DFT results

CoGa3 (P42/mnm), (111)-oriented surface, no spin; r2SCAN+rVV10; surface energy σ: 1.3 J/m^2
CaY2O4 (Fd-3m); hybrid DFT (HSE06); calculated electronic band gap: 5.8 eV